Simulation summary

TASK predicts that KB<sub>2</sub>BiO<sub>6</sub> (space group R-3) (remark: doubtful) has a m<sub>e</sub>* of 1.42 m₀.